Compound & Case & Functional & Remark & Result \\
\hline
β-Si3N4(0001) with 6.0 NH2 and 6.0 NH per nm² & band of the antisymmetric N-H stretch of NH2 bonded to Si (2 modes per cell) at the reacting site after the step N-H* + Hf(NMe2)4 → N-Hf(NMe2)3* + HNMe2, 1.5 nm² cell & rev-vdW-DF2 & such values missed their lab check in r2SCAN+rVV10; the product may have lower forms & ω$_{harm}$ (intensity-weighted mean) 3481 cm^-1 \\
gas-phase reaction YI3 → YI2 + I & - & PBE0-D3(BJ) & not checked against measurements & bond dissociation enthalpy at 298 K 369.1 kJ/mol; ΔS of reaction at T = 298 K and p = 1 bar 137 J/(mol K) \\